Calculations on monoclinic BiSO3F(010) surface (P2_1/m, #11) (slab thickness = 14.2 Å) with PBEsol yield a surface energy per unit area of 0.25 J m-2.

With HSE06, we obtain for the neutral Au_Mg defect (7-fold site) in rhombohedral Mg-Ni-Au compound Mg4NiAu2 (R-3m, #166) (28-atom supercell, referenced to the pure elements) (remark: doubtful: it includes the strain energy of another functional's geometry) an energy of formation of 0.64 eV.

Calculations on monoclinic ordered In0.5Al0.5S (C2/m, #12) with PBEsol yield a ΔE_f of -0.79 eV per atom.

With PET-OMat-S (machine-learned potential), we obtain for tetragonal Ti-Mo-Pt compound Ti3Mo2Pt (P4/mmm, #123) a mean atomic volume of 15.8 A^3/atom.

With HSE06, we obtain for the (100) surface of Ag2CuInS4 (I-4) (5.6 Å film) an EA of 4.34 eV.

With rev-vdW-DF2, we obtain for the As_Ge defect in hexagonal Hf3Zr2Ge3 (hafnium zirconium germanide) (P6_3/mcm, #193) (1/12 substitution) an electronic density of states near the Fermi level (within about 0.4 eV) of 0.525 states/eV per atom.

Calculations on the Na_Ti defect in L12 TiAl3 (1/8 substitution) with LDA yield an electronic density of states near the Fermi level (within about 0.4 eV) of 0.492 states/eV per atom.

Calculations on rhombohedral Rh-In compound Rh3In4(0001) surface (R-3m, #166) (slab thickness = 21.7 Å) with LDA (VWN) (remark: doubtful: it includes the strain energy of another functional's geometry) yield a surface energy per unit area of 1.21 J m-2.

Calculations on the Mn_Mo defect in rhombohedral Mo3Te4 (molybdenum telluride) (R-3, #148) (1/12 substitution) with PET-OMat-S (machine-learned potential) yield a substitution energy of -0.09 eV.

Calculations on rhombohedral Cs4BeAsP (R3m, #160) with LDA yield an ε_s of 9.3.

Calculations on the (111) surface plane of cubic Mg2RuH6 (magnesium ruthenium hydride) (Fm-3m, #225) (slab thickness = 15.2 Å) with HSE06 yield an IP of 6.16 eV.

With PBEsol, we obtain for the (010) surface plane of monoclinic Sn5BiSe6 (tin bismuth selenide) (C2/m, #12) (slab thickness = 6.2 Å) a surface energy per unit area of 0.47 J m-2.

Calculations on the Cd_Ga defect (site 2 of 3) in monoclinic ordered In0.4Ga0.6P0.6As0.4 (Cm, #8) (1/9 substitution) with r2SCAN yield a calculated widest gap in the density of states around E_F of 0.648 eV and a calculated highest occupied to lowest unoccupied eigenvalue gap of 0.000 eV.

Calculations on a vanadium-for-Si substitution in B20 FeSi (1/16 substitution) with SevenNet-l3i5 (machine-learned potential) yield a substitution energy of 0.69 eV.

Calculations on rhombohedral ordered Cd0.8Hg0.2S0.4Se0.6 (R3m, #160) with HSE06 yield a calculated minimum direct band gap of 0.980 eV.

Calculations on hexagonal Ti6BP2(10-10) surface (P-62m, #189) (slab thickness = 16.9 Å) with HSE06 yield a calculated band-gap energy of 0.00 eV.

Calculations on tetragonal Au-Ag-In compound AuAgIn(001) surface (P4/nmm, #129) (slab thickness = 8.7 Å) with HSE06 (remark: doubtful: it includes the strain energy of another functional's geometry) yield a surface energy per unit area of 0.84 J m-2.

Calculations on the (11-20) surface of Sc4PtNi3 (R-3m) (4.5 Å film) with PBEsol yield a surface energy per unit area of 1.37 J m-2.

With r2SCAN, we obtain for the Ag_Ti defect in cubic Ti-Cr compound TiCr2 (Fd-3m, #227) (dopant: Ag, 25%) an a of 6.812 Å, an average of the 16 shortest interatomic distances from the doping site of 2.871 Å and a relative variation of the volume per atom of 0.167 %.

Calculations on hexagonal Ga2AlN2P (P6_3mc, #186) with r2SCAN+SOC yield a ΔE_f of -0.64 eV per atom.

With HISS, we obtain for tetragonal ordered HgS0.5Se0.5(110) surface (I-42d, #122) (slab thickness = 12.7 Å) an IP of 6.19 eV.

With HSE06, we obtain for a thin film exposing the (010) face of Ru2Si (ruthenium silicide) (thickness ≈ 8 Å) a calculated band-gap energy of 0.00 eV.

Calculations on orthorhombic Hf-Zr-Ni-Ga compound Hf2ZrNi3Ga3 (Amm2, #38) with PET-OMat-S (machine-learned potential) yield a compression modulus of 142 GPa.

Calculations on triclinic Sr4Zr4O11 (strontium zirconium oxide) (P1, #1) with HSE06 yield a calculated widest gap in the density of states around E_F of 3.195 eV and a calculated highest occupied to lowest unoccupied eigenvalue gap of 1.204 eV.

Calculations on tetragonal La-Ga compound La9Ga4 (I4/m, #87) with optB88-vdW yield a calculated band-gap energy of 0.00 eV.

Calculations on the neutral Vac_Ge defect (site 1 of 3) in hexagonal Pd2Ni12Ge7 (palladium nickel germanide) (P-6, #174) (42-atom supercell, referenced to the pure elements) with r2SCAN yield an energy of formation of 2.56 eV.

Calculations on tetragonal Zr-Au-In compound Zr4Au3In (P4/mmm, #123) with r2SCAN+SOC yield an electronic density of states near the Fermi level (within about 0.4 eV) of 0.920 states/eV per atom.

With PBEsol, we obtain for tetragonal TiNbGe (titanium niobium germanide) (I4/mmm, #139) a mean atomic volume of 16.5 A^3/atom.

With HSE06, we obtain for La5NS4 (R-3m) (remark: doubtful: it includes the strain energy of another functional's geometry) a ΔE_f of -2.15 eV per atom.

With PBEsol, we obtain for tetragonal CsBaTeF (P4/nmm, #129) a mean atomic volume of 32.7 A^3/atom.

With r2SCAN, we obtain for the neutral Vac_Au defect in hexagonal Sr-Pd-Au compound SrPd3Au2 (P6/mmm, #191) (36-atom simulation cell) an electronic density of states near the Fermi level (within about 0.4 eV) of 0.545 states/eV per atom.

Calculations on the neutral Sc_Cu defect in orthorhombic Sc-Ni-Cu compound Sc3NiCu2 (Cmmm, #65) (24-atom simulation cell) with r2SCAN+rVV10 yield an electronic density of states near the Fermi level (within about 0.4 eV) of 0.733 states/eV per atom.